Computed values

- Y2ScAl2In3N8 (space group Cmm2): DFT (PBE) ρ 6.172 g/cm3, ⟨dNN⟩ 2.218 angstrom, a 6.520 angstrom, cell length b 9.146 angstrom, c-axis lattice parameter 6.617 angstrom, Sc–neighbour distance averaged over the 6 closest atoms 2.247 angstrom
- TaNbS4 (tantalum niobium sulfide), two-dimensional structure: DFT-LDA (remark: doubtful: it includes the strain energy of another functional's geometry) E_mix (reference: TaS2 and NbS2 sheets of the same type) -1.797 meV per atom
- Au2O3 (gold oxide) (space group Fdd2, orthorhombic), neutral H interstitial, 30-atom cell: r2SCAN meta-GGA largest host-atom relaxation distance 0.122 angstrom
- wurtzite ZnO (space group P6_3mc, hexagonal): DFT (PBEsol) a 3.238 angstrom, c-axis lattice parameter 5.225 angstrom [experiment: a = 3.25, c = 5.2 Å]
- Ag2In3 intermetallic, slab model of the (0001) surface, about 12 Å thick, with Sn for the outermost In: r²SCAN+rVV10 workfunction 4.4 eV
- ferroelectric LiTaO3 (space group R3c): r²SCAN+D3(BJ) calculated band gap 4.4 eV [experiment: band gap = 4.7 eV]
- YScIn2N4 (space group Pmmm), neutral In vacancy, 32-atom cell: DFT (PBEsol) (remark: doubtful: the moment doesn't fit the electron count, so bands are partly filled on this k-mesh) cell spin magnetic moment 0.508 μ_B, largest atomic spin magnetic moment 0.047 μ_B
- SrGeTeS6 (space group P312, trigonal), (11-20) surface, 6.3 Å film: DFT (PBE) (remark: doubtful: the cells may differ in a second way, such as a distortion that only some of them made, so their differences needn't come from the stated change) conduction band minimum below the vacuum level 4.5 eV
- TaNbN2 (tantalum niobium nitride) (space group P-3m1, trigonal): DFT (PBEsol) density of states within about 0.2 eV of the Fermi energy 0.286 states/eV per atom, mean Fermi velocity ⟨vF⟩ 4.374 10⁵ m/s
- Ge3Si3N8 (space group Imm2, orthorhombic), neutral N self-interstitial, 28-atom cell: BLYP+D3 (remark: doubtful) cell spin magnetic moment 0.500 μ_B, largest atomic spin magnetic moment 0.282 μ_B
- ZrS2 (zirconium sulfide), two-dimensional structure: GFN1-xTB (tight binding) (remark: doubtful) hole eff. mass (directional harmonic avg.) 1.366 m₀
- fluorite-type CoSi2 (space group Fm-3m, cubic), neutral N interstitial, 48-atom cell: DFT (PBEsol) density of states within about 0.4 eV of the Fermi energy 0.267 states/eV per atom
- Sn3SiGe4 (space group P-43m, cubic), B replacing Sn, 1 in 12: r2SCAN meta-GGA a 5.889 angstrom, mean distance between the dopant and its 4 nearest neighbours 2.156 angstrom, per-atom volume change ΔV/V0 -4.415 %
- Ga2AlAs3 (gallium aluminum arsenide) (space group Cm, monoclinic), (010) surface, 6.0 Å film: DFT (PBEsol) E_vac − E_VBM 5.1 eV
- LiI (space group Fm-3m), (110) surface, 8.5 Å film: PBEsol+D3(BJ) calculated band gap 3.7 eV [experiment: bulk LiI (Fm-3m): band gap = 5.9 eV]
- Ti3CrMo2N6 (titanium chromium molybdenum nitride) (space group P-6, hexagonal): PET-OMat-S (machine-learned potential) stiffness matrix element C44 120.8 GPa, ω_max(Γ) of the simulation cell 667.0 cm⁻¹, formation energy referenced to the P-6 phases of TiMoN2 and TiCrN2 -4.379 meV per atom
- w-BN (space group P6_3mc, hexagonal), (10-10) surface, 6.6 Å film: PW91 calculated band gap 4.4 eV [experiment: bulk BN (hexagonal, P63/mmc): band gap = 6.4 eV (approximate)]
- sulvanite-type Cu3NbS4, neutral S-site vacancy, 32-atom cell, from the pure elements: DFT (PBEsol) ΔEf 4.0 eV
- GeSi3O8 (space group Cmmm, orthorhombic), Ag replacing Si (site 2 of 2), 1 in 6: DFT-LDA (remark: doubtful) cell spin magnetic moment 0.500 μ_B, largest atomic spin magnetic moment 0.184 μ_B
- MgCuO2 (magnesium copper oxide) (space group P2_1/m, monoclinic), Ag replacing Cu (site 2 of 2), 1 in 8: rev-vdW-DF2 (remark: doubtful: it includes the strain energy of another functional's geometry) energy of substitution 0.9 eV
- Cd6S5Se (space group Cm), As substituting for S (site 5 of 5), 20% As: r2SCAN meta-GGA a 22.35 angstrom, cell length b 4.086 angstrom, c-axis lattice parameter 6.951 angstrom, mean distance between the dopant and its 4 nearest neighbours 2.643 angstrom, per-atom volume change ΔV/V0 1.624 %
- Ga2TeSe (space group R3m, rhombohedral), two-dimensional structure, 1 layer: PET-MAD-S 1.6+D3(BJ) (machine-learned potential) heat of formation -0.5 eV per atom
- BiSb3Te6, two-dimensional structure: DFT (PBEsol) a 4.260 angstrom, cell length b 7.384 angstrom, geometric thickness (center to center of the outermost atoms) 7.415 angstrom
- 2H-SiGe, (10-10) surface, 3.4 Å film, hydrogen-capped: PBE0@PBE calculated band gap 3.0 eV [experiment: Si0.5Ge0.5 (alloy, amorphous): optical gap = 1.43 eV (film, hydrogenated a-Si,Ge:H, about 50 at.% Ge, magnetron sputtered, Tauc plot)]